Computed values

Q: What does DFT-r2SCAN give for Pb3Cd3S2Se4 [P4mm] ((110) plane strained biaxially by +1.6%)?
A: The volume per atom is 26.3 A^3/atom.